Simulation summary

[transition-state theory on r²SCAN+rVV10] clean tungsten (110) surface, reaction Hf(NMe2)4 → C8H23HfN4* + H* (by C-H scission; Hf(NMe2)4 = tetrakis(dimethylamido)hafnium) at a full inhibitor layer of ethanethiol (bound by EtSH → C2H5S* + ½ H2; 6.1 per nm²), 1.48 nm² cell, gas at 10 Pa (remark: not checked against measurements; assumes that the H is carried off; other bonds change too; the inhibitors move aside, over an unknown barrier; with estimated vibrations): common logarithm of the net per-site reaction rate in s⁻¹ at 150 °C, competition from other reactions ignored = -26.2, common logarithm of the net per-site reaction rate in s⁻¹ at 250 °C, competition from other reactions ignored = -22.5, common logarithm of the net per-site reaction rate in s⁻¹ at 350 °C, competition from other reactions ignored = -19.9
[rev-vdW-DF2] the reaction Al(N(CH3)2)2F* → Al(N(CH3)2)2* + F* on Al/Co-terminated CoAl(110): dTS(Al-F), breaking bond = 2.84 Å, TS imaginary mode frequency with a frozen slab (absolute value) = 15 cm^-1, q_ads(TS), net Bader charge = -0.22 e, E_ZPE(TS) − E_ZPE(IS) = -0.05 eV
[r²SCAN+rVV10] tetragonal (P42/nmc) ZrO₂ doped with 6.25 at.% Ti (cation basis), clamped to the polar phase's (111) plane at +3% biaxial strain, in its own lowest orientation, one quasi-random Zr30Ti2O64 cell (remark: the tetragonal cell is distorted, and is tetragonal only on average): mean net Bader charge of Ti = 2.35 e, mean net Bader charge of Zr = 2.69 e, mean net Bader charge of O = -1.33 e
[DD-RSH-CAM] zinc blende InP, Li dopant on an In site (remark: may be too deep): ε(-1/-2) − Ev = 0.44 eV, Ec − ε(-1/-2) = 1.01 eV